{"formula": "Sc3AlN4", "sg": "Pm-3m", "xc": "PBE", "Debye temperature ΘD from the average sound velocity [K]": 915.8}
{"formula": "(010)-oriented AlSi3Ti2 surface", "sg": "Amm2, no. 38", "case": "3.6 Å slab", "xc": "PBE", "remark": "doubtful: it includes the strain energy of another functional's geometry", "surface energy [J/m2]": 2.01}
{"formula": "GaSb", "case": "(110)-oriented slab, ≈13-Å-thick layer", "xc": "rSCAN", "IP [eV]": 4.78}
{"formula": "Zr2SiGe", "sg": "Pmn21", "case": "(100) surface, 11.5 Å film", "xc": "PBE", "electronic density of states near the Fermi level (within about 0.2 eV) [states/eV per atom]": 0.447}
{"formula": "Mg6S2Se3Te", "sg": "P3m1, no. 156", "case": "neutral Mg vacancy (next to 3 Se and 1 Te), 48-atom host supercell, chemical potentials taken from the elemental phases", "xc": "LAK", "remark": "doubtful: it includes the strain energy of another functional's geometry", "formation energy E_f [eV]": 4.79}
{"formula": "GeS", "case": "two-dimensional (2D) nanosheet", "xc": "PBE", "IP [eV]": 5.02}
{"formula": "ordered Sb2Se1.5Te0.75S0.75", "case": "two-dimensional (2D) nanosheet", "xc": "HSE06", "remark": "doubtful", "electron affinity [eV]": 4.00}
{"formula": "AsClFe2", "sg": "P4mm, no. 99", "xc": "PBE+D3(BJ)", "V/N [Å3/atom]": 17.6}